When a neutral vanadium vacancy (4-fold site) in V₄MgO₁₀ in No. 2 (supercell size: 30 atoms) is calculated with DFT-r2SCAN, the M_tot per cell is 1 μ_B and the highest spin moment of any atom is 0.664 μ_B. We ran DFT-r2SCAN on Rh substituting for Si (site 3 of 3) in HP2-SiS2 in P21/c (1 in 12) and found that its M_tot per cell is 1 μ_B and its highest spin moment of any atom is 0.461 μ_B. When tellurium incorporated on the iodine sublattice (site 1 of 2) in SnSrNa₂I₆ in No. 146 (1 in every 18 substituted) is calculated with DFT (LDA), the M_tot per cell is 1 μ_B and the highest spin moment of any atom is 0.213 μ_B. We ran DFT-PBEsol on a neutral oxygen vacancy (site 1 of 7) in CuGd₂S₂Te₂O₁₄ in No. 2 (supercell size: 42 atoms) and found that its M_tot per cell is 30 μ_B and its highest spin moment of any atom is 6.882 μ_B. When lead incorporated on the nickel sublattice in ilmenite-type nickel titanium trioxide (1 in every 8 substituted) is calculated with OFR2 (remark: not the ground state), the M_tot per cell is 14 μ_B and the highest spin moment of any atom is 1.586 μ_B. We ran vdW-DF-C09 on germanium incorporated on the arsenic sublattice (6-fold site) in BaAs₂O₆ in No. 15 (1 in every 8 substituted) (remark: doubtful) and found that its M_tot per cell is 0.332 μ_B and its highest spin moment of any atom is 0.042 μ_B. We ran DFT (LDA) on a neutral iodine vacancy in MnRb₂I₆ in No. 225 (supercell size: 36 atoms) (remark: doubtful: the moment doesn't fit the electron count, so bands are partly filled on this k-mesh) and found that its M_tot per cell is 13.24 μ_B and its highest spin moment of any atom is 3.835 μ_B. When yttrium incorporated on the calcium sublattice in cubic monocalcium silicate perovskite (12.5% Y doping) is calculated with DFT-PBEsol (remark: doubtful), the M_tot per cell is 0.312 μ_B and the highest spin moment of any atom is 0.016 μ_B. We ran DFT-r2SCAN on Sb substituting for Hf in CaLa2HfO6 in R3 (1 in 4) and found that its M_tot per cell is 1 μ_B and its highest spin moment of any atom is 0.179 μ_B. When niobium incorporated on the zirconium sublattice in ZrCs₂Se₃ in No. 63 (1 in every 4 substituted) is calculated with DFT-PBEsol, the M_tot per cell is 1 μ_B and the highest spin moment of any atom is 0.465 μ_B. When nitrogen incorporated on the oxygen sublattice in hafnium(IV) oxide in No. 60 (1 in every 16 substituted) is calculated with r²SCAN+D3(BJ)-ATM, the M_tot per cell is 1 μ_B and the highest spin moment of any atom is 0.691 μ_B. When lead incorporated on the molybdenum sublattice in MoLa₂O₆ in No. 142 (1 in every 4 substituted) is calculated with HLE17, the M_tot per cell is 2 μ_B and the highest spin moment of any atom is 0.220 μ_B.